compound, symmetry, method, result
thallium cerium vanadium chloride TlCeVCl6, No. 163, r2SCAN+U+rVV10, V_zz at the Cl nucleus -4.92 ×10²¹ V/m²; (V_xx − V_yy)/V_zz at the Cl site 0.93; Cl quadrupolar coupling constant C_Q (absolute value) 9.72 MHz; position of the highest-frequency peak in the chlorine NQR spectrum 5.52 MHz
Zr4InSbN2, No. 187, r2SCAN, V_zz at the In nucleus -25.5 ×10²¹ V/m²; (V_xx − V_yy)/V_zz at the In site 0.00; In quadrupolar coupling constant C_Q (absolute value) 476 MHz; position of the highest-frequency peak in the indium NQR spectrum 79.4 MHz; V_zz at the Sb nucleus -11.4 ×10²¹ V/m²; (V_xx − V_yy)/V_zz at the Sb site 0.00
Zr5Ir6Zn, Immm, r2SCAN, V_zz at the Zn nucleus -0.76 ×10²¹ V/m²; (V_xx − V_yy)/V_zz at the Zn site 0.31; Zn quadrupolar coupling constant C_Q (absolute value) 2.23 MHz; position of the highest-frequency peak in the zinc NQR spectrum 0.657 MHz
sodium zirconium fluoride Na3ZrF7, No. 8, r2SCAN, V_zz at the Zr nucleus 3.20 ×10²¹ V/m²; (V_xx − V_yy)/V_zz at the Zr site 0.13; Zr quadrupolar coupling constant C_Q (absolute value) 13.6 MHz; position of the highest-frequency peak in the zirconium NQR spectrum 4.07 MHz
Cu2HfSeS2, No. 12, r2SCAN, V_zz at the Hf nucleus -9.66 ×10²¹ V/m²; (V_xx − V_yy)/V_zz at the Hf site 0.87; Hf quadrupolar coupling constant C_Q (absolute value) 787 MHz; position of the highest-frequency peak in the hafnium NQR spectrum 155 MHz; V_zz at the Se nucleus -11.2 ×10²¹ V/m²; (V_xx − V_yy)/V_zz at the Se site 0.93
rubidium iron sulfide RbFeS2, No. 15, r2SCAN+rVV10, V_zz at the S nucleus -4.91 ×10²¹ V/m²; (V_xx − V_yy)/V_zz at the S site 0.21; S quadrupolar coupling constant C_Q (absolute value) 8.24 MHz; position of the highest-frequency peak in the sulfur NQR spectrum 4.15 MHz
Ba2Cu2SeSF2, No. 99, r2SCAN, V_zz at the S nucleus -2.40 ×10²¹ V/m²; (V_xx − V_yy)/V_zz at the S site 0.00; S quadrupolar coupling constant C_Q (absolute value) 4.03 MHz; position of the highest-frequency peak in the sulfur NQR spectrum 2.01 MHz; V_zz at the F nucleus 1.23 ×10²¹ V/m²; (V_xx − V_yy)/V_zz at the F site 0.04
pyrochlore Tm2Ru2O7, -, r2SCAN, V_zz at the Ru nucleus -14.8 ×10²¹ V/m²; (V_xx − V_yy)/V_zz at the Ru site 0.05; Ru quadrupolar coupling constant C_Q (absolute value) 164 MHz; position of the highest-frequency peak in the ruthenium NQR spectrum 49.3 MHz
Sc4Ag2ZnGa intermetallic, No. 166, r2SCAN, V_zz at the Ga nucleus 0.06 ×10²¹ V/m²; (V_xx − V_yy)/V_zz at the Ga site 0.00; Ga quadrupolar coupling constant C_Q (absolute value) 0.256 MHz; position of the highest-frequency peak in the gallium NQR spectrum 0.128 MHz
barium cadmium uranium sulfide Ba2CdUS5, No. 36, r2SCAN+rVV10, V_zz at the Cd nucleus 16.1 ×10²¹ V/m²; (V_xx − V_yy)/V_zz at the Cd site 0.50
cerium tantalum sulfide Ce2TaS6, No. 14, r2SCAN, V_zz at the Ta nucleus 9.88 ×10²¹ V/m²; (V_xx − V_yy)/V_zz at the Ta site 0.41; Ta quadrupolar coupling constant C_Q (absolute value) 757 MHz; position of the highest-frequency peak in the tantalum NQR spectrum 160 MHz
YTaPd2Sn2 intermetallic, No. 31, r2SCAN, V_zz at the Y nucleus 2.17 ×10²¹ V/m²; (V_xx − V_yy)/V_zz at the Y site 0.88; V_zz at the Ta nucleus 6.03 ×10²¹ V/m²; (V_xx − V_yy)/V_zz at the Ta site 0.85; Ta quadrupolar coupling constant C_Q (absolute value) 462 MHz; position of the highest-frequency peak in the tantalum NQR spectrum 91.3 MHz
C5H13NO, No. 19, r2SCAN+rVV10, V_zz at the O nucleus 15.7 ×10²¹ V/m²; (V_xx − V_yy)/V_zz at the O site 0.92; O quadrupolar coupling constant C_Q (absolute value) 9.69 MHz; position of the highest-frequency peak in the oxygen NQR spectrum 2.60 MHz; V_zz at the N nucleus -7.67 ×10²¹ V/m²; (V_xx − V_yy)/V_zz at the N site 0.35
Ta4SiC2, No. 63, r2SCAN, V_zz at the Si nucleus 1.93 ×10²¹ V/m²; (V_xx − V_yy)/V_zz at the Si site 0.70; V_zz at the C nucleus -0.95 ×10²¹ V/m²; (V_xx − V_yy)/V_zz at the C site 0.24
lanthanum cerium uranium oxide LaCe2UO8, No. 47, r2SCAN+U, V_zz at the La nucleus -1.58 ×10²¹ V/m²; (V_xx − V_yy)/V_zz at the La site 0.24; La quadrupolar coupling constant C_Q (absolute value) 7.87 MHz; position of the highest-frequency peak in the lanthanum NQR spectrum 1.68 MHz
La4CSeS2, No. 10, r2SCAN+rVV10, V_zz at the C nucleus 0.16 ×10²¹ V/m²; (V_xx − V_yy)/V_zz at the C site 0.94; V_zz at the Se nucleus -1.04 ×10²¹ V/m²; (V_xx − V_yy)/V_zz at the Se site 0.18